{"formula": "amorphous Ru36Mo24N40", "case": "melt-quenched, atoms at rest", "xc": "LDA + Kubo-Greenwood on PBEsol geometries", "remark": "the same calculation in r2SCAN missed its lab check on glasses; some light atoms bonded to each other; not fully relaxed; a learned potential made the glass", "ρ(T → 0) [μΩ-cm]": 186}
{"formula": "Mo", "sg": "Im-3m, cubic", "case": "randomly placed In atoms on Mo sites, 3.0 defects per 100 lattice sites, static lattice, directionally averaged", "xc": "LDA + Kubo-Greenwood on PBEsol geometries", "residual (zero-temperature) resistivity [μΩ-cm]": 21.0, "specific residual resistivity of the defects ρ_0/c [μΩ cm per % of sites]": 7.0}
{"formula": "Al3Sc", "sg": "Pm-3m, cubic", "case": "randomly placed Pd atoms on Al sites, 12.0 defects per 100 lattice sites, i.e. 16% of the Al sublattice, static lattice, directionally averaged", "xc": "r²SCAN + Kubo-Greenwood on PBEsol geometries", "residual (zero-temperature) resistivity [μΩ-cm]": 94.8, "specific residual resistivity of the defects ρ_0/c [μΩ cm per % of sites]": 7.9}
{"formula": "YSi", "sg": "Cmcm", "case": "randomly placed Si vacancies, 6.2 per 100 lattice sites, or 12% of the Si sites, begun with parallel moments, atoms at rest, averaged over directions, two spin channels in parallel", "xc": "LDA + Kubo-Greenwood on PBEsol geometries", "remark": "spin mixing could raise it; relaxed without spin", "residual (zero-temperature) resistivity [μΩ-cm]": 137, "specific residual resistivity of the defects ρ_0/c [μΩ cm per % of sites]": 22}
{"formula": "Ru", "sg": "P63/mmc", "case": "randomly placed Zr atoms on Ru sites, 3.1 per 100 lattice sites, atoms at rest, averaged over directions", "xc": "LDA + Kubo-Greenwood on PBEsol geometries", "residual (zero-temperature) resistivity [μΩ-cm]": 12.9, "specific residual resistivity of the defects ρ_0/c [μΩ cm per % of sites]": 4.1}
{"formula": "Si2Ti", "sg": "Fddd, orthorhombic", "case": "randomly placed Cl atoms on Si sites, 2.9 defects per 100 lattice sites, i.e. 4% of the Si sublattice, static lattice, directionally averaged", "xc": "r²SCAN + Kubo-Greenwood on PBEsol geometries", "residual (zero-temperature) resistivity [μΩ-cm]": 43.7, "specific residual resistivity of the defects ρ_0/c [μΩ cm per % of sites]": 15}
{"formula": "AlRu", "sg": "Pm-3m, cubic", "case": "randomly placed Mg atoms on Ru sites, 11.8 defects per 100 lattice sites, i.e. 24% of the Ru sublattice, static lattice, directionally averaged", "xc": "r²SCAN + Kubo-Greenwood on PBEsol geometries", "residual (zero-temperature) resistivity [μΩ-cm]": 117, "specific residual resistivity of the defects ρ_0/c [μΩ cm per % of sites]": 9.9}
{"formula": "Al2Ti", "sg": "Cmmm, orthorhombic", "case": "antisite disorder, order parameter η = -0.01 (η = 1 ordered, η = 0 random), parallel initial spins, ions fixed, isotropic average, Mott two-current model (channel conductivities added)", "xc": "LDA + Kubo-Greenwood on PBEsol geometries", "remark": "not checked against measurements; spin mixing could raise it; relaxed without spin", "residual (zero-temperature) resistivity [μΩ-cm]": 145}
{"formula": "AlNi", "sg": "Pm-3m, cubic", "case": "randomly placed In atoms on Al sites, 6.1 defects per 100 lattice sites, i.e. 12% of the Al sublattice, static lattice, directionally averaged", "xc": "LDA + Kubo-Greenwood on PBEsol geometries", "remark": "the extrapolation to zero broadening is over 20% unsure", "residual (zero-temperature) resistivity [μΩ-cm]": 3.0, "specific residual resistivity of the defects ρ_0/c [μΩ cm per % of sites]": 0.49}
{"formula": "Co2Si", "sg": "Pnma", "case": "randomly placed interstitial O atoms, 12.0 per 100 lattice sites, begun with parallel moments, atoms at rest, averaged over directions, two spin channels in parallel", "xc": "PBEsol + Kubo-Greenwood", "remark": "not checked against measurements; may be somewhat high, as the method gives the perfect crystal a resistivity too; spin mixing could raise it; the host has few or slow carriers, so it may be off severalfold; any ferromagnetism of this host is weak, and may not be real", "residual (zero-temperature) resistivity [μΩ-cm]": 198, "specific residual resistivity of the defects ρ_0/c [μΩ cm per % of sites]": 17}
{"formula": "AlSc2", "sg": "P63/mmc, hexagonal", "case": "randomly placed Al vacancies, 5.9 defects per 100 lattice sites, i.e. 18% of the Al sublattice, static lattice, directionally averaged", "xc": "r²SCAN + Kubo-Greenwood on PBEsol geometries", "remark": "many defects may have changed form on relaxing", "residual (zero-temperature) resistivity [μΩ-cm]": 172, "specific residual resistivity of the defects ρ_0/c [μΩ cm per % of sites]": 29}
{"formula": "CoSi2", "sg": "Fm-3m", "case": "randomly placed Ag atoms on Co sites, 12.1 per 100 lattice sites, or 36% of the Co sites, atoms at rest, averaged over directions", "xc": "r²SCAN + Kubo-Greenwood on PBEsol geometries", "residual (zero-temperature) resistivity [μΩ-cm]": 42.8, "specific residual resistivity of the defects ρ_0/c [μΩ cm per % of sites]": 3.5}